## substitutional nitrogen on the oxygen site with additional hydrogen in the vicinity of the amorphous Al2O3/bixbyite In2O3(001) interface, 7.2 Å into the bixbyite In2O3 from interface 1
HSE06 results
remark: one site in one model; shallow levels aren't counted; the passivant doesn't stay bonded at the defect; a nearby site is lower; a lower state of another sort isn't counted; includes a wider rearrangement of the stack; a more oxidized form may be more stable; its depth differs with its charge
stable charge state with the Fermi level at the valence band maximum of bixbyite In2O3: 6 e